Computed values

SrCaHgAs2 (Cmc21, orthorhombic) / HSE12s / calculated minimum vertical band gap: 0.797 eV
ordered Mg1.5Zn1.5La (R3m, rhombohedral), (11-20) slab, 5.0 Å thick / SG4 / calculated bandgap energy: 0.00 eV
CoCrO4 (Cmcm, orthorhombic), (110) slab, 13.4 Å thick / GGA-PBEsol (remark: doubtful: two programs disagree under PBEsol) / largest on-site spin moment: 0.953 μ_B
anatase TiO2 (I41/amd), (110) surface, 6.7 Å film / WC (remark: doubtful: it includes the strain energy of another functional's geometry) / specific surface energy: 1.36 J/m2 [lab value: TiO2 (anatase, I41/amd): mean surface energy = 0.74 J/m² (anhydrous surface)]
IrAl3 (P63/mmc, hexagonal), hafnium substitutional on iridium, dopant: Hf, 12.5% / HSE / electronic DOS in a window of about ±0.4 eV centered on the Fermi energy: 0.131 states/eV per atom
Mg3LaY2Ir3 (Amm2, orthorhombic), (010) slab, 12.5 Å thick / r²SCAN / electronic DOS in a window of about ±0.2 eV centered on the Fermi energy: 0.445 states/eV per atom
TiMoAl2 (Imm2, orthorhombic), (100) slab, 12.2 Å thick / GGA-PBEsol / specific surface energy: 2.23 J/m2
Y5PtTe4 (I4/mmm, tetragonal), (110) slab, 6.0 Å thick / r²SCAN / vacuum work function: 3.28 eV
Hg6SeTe5 (P2, monoclinic), neutral antisite selenium on the tellurium sublattice (site 2 of 3), supercell of 24 atoms / r2SCAN0 / calculated largest gap near EF: 2.212 eV / calculated E_gap (HOMO-LUMO): 2.212 eV
ordered PdNiGe1.25Si0.75 (Pm, monoclinic), copper substitutional on nickel (next to 5 Ge, 3 Ni, 1 Pd and 1 Si), substitution level 1/8 / BEEF-vdW / electronic DOS in a window of about ±0.4 eV centered on the Fermi energy: 0.321 states/eV per atom
Au3Ag (P63/mmc, hexagonal) / r²SCAN / unit-cell edge length a: 5.772 Å / unit-cell parameter c: 4.862 Å / density ρ: 16.54 g/cc / ⟨dNN⟩: 2.881 Å / smallest interatomic separation: 2.880 Å
CsHS2O7 (P-1) / LDA (remark: doubtful: it includes the strain energy of another functional's geometry) / ΔHf: -1.69 eV atom⁻¹
beta-BeO, rhodium substitutional on beryllium, substitution level 1/16 / MS0 / net spin magnetization integrated over the cell: 3 μ_B / largest on-site spin moment: 2.201 μ_B
CaYAuAg (F-43m) / GGA-PBEsol / ΔHf: -0.57 eV atom⁻¹
Rb2PoCl6 (I4/m, tetragonal) / HSEsol / calculated bandgap energy: 4.27 eV
ordered In0.2Al0.8As0.2Sb0.6P0.2 (Cm, monoclinic) / r²SCAN / electron effective mass: 0.40 m₀